Compound & System & Functional & d$_{min}$(Al_ads-Ni_surf) [Å] \\
\hline
Al(NMe2)3 adsorbed on bare NiAl(110) & coverage 1.08 per nm², intact & vdW-DF2 & 2.44 \\